Compound  Space group  Case  Theory  Remark  Result
interstitial O2 in an amorphous In–Ga–Zn oxide with atomic ratio In:Ga:Zn = 10:1:1  -  void-adjacent site whose q = 0 configuration is triplet O2 with neither O metal-bound  HSE06 hybrid DFT  a learned potential made the glass; not checked against measurements, and a related check on crystals missed; one site in one model; includes a lasting rearrangement of the glass  E_CBM - E(0/2-) 0.15 eV; E_CBM - E(-/2-) -0.03 eV
bare amorphous InGaZnO4  -  C atom (bonded to O, and to O and Ga of the surface) of intact adsorbed CO, coverage 0.86 per nm²  r²SCAN ΔSCF on r²SCAN+rVV10 geometries  its lab check passed, but had no case like this; one small patch, and a learned potential made the glass; a bond of the surface opens  carbon 1s ionisation energy referred to the adsorbate-free surface's vacuum level after calibration against a single measured line 292.93 eV
cubic SrTiO3  Pm-3m  Na on Sr's site  r2SCAN meta-GGA  -  Bader charge of the Na atom in charge state +1 0.89 e; Bader charge of the Na atom in charge state -1 0.90 e
Ru(cyclo[CCHCHCHCH]) adsorbed on Ru/Si-terminated CsCl-type RuSi(110)  -  -  r²SCAN+rVV10//rev-vdW-DF2  the same calculation in rev-vdW-DF2 missed its lab check  ΔEf (vs. Ru(s), CH4(g), H2(g)) 6.89 eV
bond scission of adsorbed CH2CHCH2O that gives CH2CHCH2* and O* on cobalt (0001)  -  -  harmonic transition-state theory on rev-vdW-DF2  this method missed its lab check on barriers  base-10 logarithm of the forward reaction rate constant in s⁻¹ at 200 °C 8.6; base-10 logarithm of the forward reaction rate constant in s⁻¹ at 300 °C 9.5; base-10 logarithm of the forward reaction rate constant in s⁻¹ at 400 °C 10.0; log10 of the reverse reaction rate per site in s⁻¹ at unit coverages and 300 °C 1.5
zinc-blende GeSi  -  silicon-site beryllium (Be_Si), ordered host, 1×10²⁰ defects per cm³ in charge state -2, excluding free-carrier scattering  HSE06 (partly with r²SCAN force constants) + T-matrix and Boltzmann transport  the same calculation in r2SCAN missed its lab check on dopants that give free carriers; the change in the bonds probably reaches beyond the atoms calculated; the real, disordered material conducts heat much less well  phonon thermal conductivity at 200 K 145 W m⁻¹ K⁻¹; phonon thermal conductivity at 400 K 78.5 W m⁻¹ K⁻¹; phonon thermal conductivity at 600 K 54.2 W m⁻¹ K⁻¹
amorphous SiO2 with 4.1 OH per nm²  -  HfCl4 adsorbed on a full inhibitor layer of methanesulfonic acid (bound by MeSO3H + OH* → CH3SO3* + H2O; 3.4 per nm²), less one molecule per cell,, 1.45 nm² cell  optB88-vdW//r²SCAN+rVV10  not checked against measurements; one patch of a glass that a learned potential made; the slab has a lower form  molecular ΔE_ads (negative for binding) -1.16 eV
methyl-terminated OSG (SiCOH) with Me/Si ≈ 0.33 (Si30C10O55H30 cell)  -  reaction Si-CH3 + HCl → Si-Cl + CH4 of one molecule with one Si-CH3 bond, scission of a representative 1.83 Å bond, with 3 O and 1 C around the attacked silicon and 3 H and 1 Si around the leaving carbon, whose other bonds lie 109°, 111° and 112° from it  r²SCAN on r²SCAN+rVV10 geometries  barely checked against measurements; the glass is a bond-switching model; probably about 0.2 eV too low, to judge by coupled cluster on molecules  relative TS energy ΔETS (w.r.t. the gas-phase reactant and guest-free glass) 1.97 eV; ΔE‡ relative to the molecule's lowest minimum beside the bond 1.97 eV
cubic magnesium oxide  Fm-3m  oxygen-site fluorine (F_O), defect charge +1, concentration 1e20 cm⁻³, carrier-phonon scattering not included  HSE06 (partly with r²SCAN force constants) + T-matrix and Boltzmann transport  the same calculation in r2SCAN missed its lab check on dopants that give free carriers  average phonon-defect relaxation rate 1/τ at 2 THz, mass mismatch only 0.0013 ns⁻¹; average phonon-defect relaxation rate 1/τ at 3 THz, mass mismatch only 0.0064 ns⁻¹; average phonon-defect relaxation rate 1/τ at 4 THz, mass mismatch only 0.020 ns⁻¹; average phonon-defect relaxation rate 1/τ at 6 THz, mass mismatch only 0.090 ns⁻¹; average phonon-defect relaxation rate 1/τ at 8 THz, mass mismatch only 0.15 ns⁻¹; average phonon-defect relaxation rate 1/τ at 12 THz, mass mismatch only 12 ns⁻¹
an isolated pair of neutral Rb and Ba atoms  -  lowest electronic state found, classical scattering by the repulsive part of the potential, by centre-of-mass energy  scalar-relativistic CCSD(T)  not checked against measurements  cross section for momentum transfer at an energy of 100 eV 6.20 Å²; cross section for momentum transfer at an energy of 300 eV 3.66 Å²; cross section for momentum transfer at an energy of 1000 eV 1.90 Å²
hexagonal tungsten carbide  P-6m2  tungsten-site molybdenum (Mo_W)  r2SCAN meta-GGA  -  Mo Bader charge 1.33 e; local magnetic moment on Mo 0.0 μ_B; relaxation volume -0.2 Å^3; nearest Mo–C separation 2.20 Å; nearest Mo–W separation 2.83 Å
barium-doped tetragonal HfO2 (space group P42/nmc) with Ba on 3.12% of its cation sites and compensating vacancies on 1.56% of its O sites  -  epitaxially strained to the (001) plane of the polar phase at 0% biaxial strain, in its own lowest-energy orientation, single Hf31BaO63 SQS  GGA-PBEsol  the same calculation in r2SCAN+rVV10 missed its lab check; the tetragonal cell is distorted, and is tetragonal only on average  relative energy (polar Pca2_1 film = 0) 68.2 meV per formula unit
the reaction COOH* → CO2* + H* on Al-terminated γ-TiAl(110)  -  -  optB88-vdW//rev-vdW-DF2  not checked against measurements  ΔrE for separately adsorbed species -1.09 eV
hexagonal Sn3Zr5  P6_3/mcm  geometry optimized at the r²SCAN level  PBEsol + Boltzmann transport with a constant relaxation time  the same calculation in r2SCAN missed its lab check on Hall coefficients for a constant mean free path; a component's sign depends on the scattering that is assumed  normal Hall coefficient at 295 K (low field along a, negative for n-type conduction) 1.03 ×10⁻¹⁰ m³/C; initial slope dρ_H/dB of the ordinary Hall resistivity at 295 K for B ∥ c (negative if electron-like) 15.2 ×10⁻¹⁰ m³/C; directional mean of the ordinary Hall coefficient for ωcτ ≪ 1 at 295 K (RH < 0 for electrons) 5.75 ×10⁻¹⁰ m³/C
gas-phase reaction Si(OiPr)4 + H2S → Si(OiPr)3(SH) + iPrOH  -  -  ωB97M(2)//PBE0-D3(BJ)  not checked against measurements; the barrier from the reactants' complex may be much higher  Δ‡H (one step, 298 K, from separated reactants) 126.1 kJ mol⁻¹
gaseous FeI2  -  name: iron diiodide  ωB97M-V without VV10//ωB97X-D3(BJ)  not checked against measurements  average static electronic dipole polarizability 15.0 Å^3